Calculated properties

compound & space group & case & method & tensile surface stress averaged over directions [N/m] \\
\hline
Rb2UF6 & Cmcm & (010) surface, ending in 2 F over 2 Rb & r2SCAN+U & 0.1 \\
Zr$_5$Te$_8$ & C2/m, monoclinic & (11-1) surface, terminated by 2 Te over Zr$_2$Te$_2$ & r2SCAN+rVV10 & 0.5 \\
wurtzite InP & P63mc & (10-10) surface, ending in InP over InP & r2SCAN+rVV10 & 0.4 \\
BiSc$_6$S$_3$ & P2$_1$/m, monoclinic & (100) surface, terminated by Bi over Sc & DFT-r2SCAN & 0.8 \\
HgCdSeS & R3m, rhombohedral & (11-20) surface, terminated by HgCdSeS over HgCdSeS & r2SCAN+rVV10 & 0.4 \\
Pt5SnP & P4/mmm & (101) surface, ending in half a plane of Pt over Pt and Pt & DFT-r2SCAN & 1.1 \\
Pb$_3$O(OH)$_2$I$_2$ & C2/m, monoclinic & (001) surface, terminated by I over Pb & DFT-r2SCAN & 0.3 \\
SrNi$_3$Ge$_2$ & P6$_3$/mmc, hexagonal & (10-10) surface, terminated by half a layer of SrNi over NiGe & DFT-r2SCAN & -0.3 \\